Sr$_3$Cr$_2$O$_8$ in R$\bar{3}$m / PBE+U (remark: of the electrons alone, at long wavelengths) / refractive index: 2.22 / birefringence: 0.0973
Li$_3$BO$_3$ in P2$_1$/c / r²SCAN+D3 (remark: of the electrons alone, at long wavelengths) / refractive index: 1.60 / birefringence: 0.0668